Computed values

HISS run on Cd2GeSb4Si (I-4, no. 82), P = 3 GPa finished: calculated bandgap = 1.07 eV
hybrid DFT (HSE06) run on VCu3 (Fm-3m) finished: average DOS within approximately ±0.2 eV of the Fermi level = 0.354 states/eV per atom, mean magnitude of the group velocity on the Fermi surface = 4.162 10⁵ m/s, modulus of rigidity (Hill average) = 55.17 GPa, Hill Young's modulus EH = 148.3 GPa, elastic stiffness constant C11 = 279.7 GPa, elastic stiffness constant C12 = 48.29 GPa
DFT (PBEsol) run on trititanium tetranitride (Ti3N4) (C2/m, no. 12) finished: calculated bandgap = 0.23 eV [lab value: Ti3N4 (phase not stated): optical gap = 0.93 eV]
AM05 run on Ta4FeCo intermetallic (I422, no. 97) finished: average DOS within approximately ±0.2 eV of the Fermi level = 0.997 states/eV per atom
hybrid DFT (HSE06) run on S5SeW2Zr (Cm, no. 8), (001)-plane biaxial strain: +2.25% finished: calculated bandgap = 0.00 eV
hybrid DFT (HSE06) run on Zn3Sn2SiP6 (C2) finished: mean atomic volume = 21.4 A^3/atom
DFT (PBEsol) run on Ge3O8Si (R-3, no. 148) finished: mean atomic volume = 8.4 A^3/atom
DFT (r2SCAN) run on indium aluminum phosphide (In7AlP8) (F-43m, no. 216) finished: calculated lowest direct band-gap energy E_dir = 1.319 eV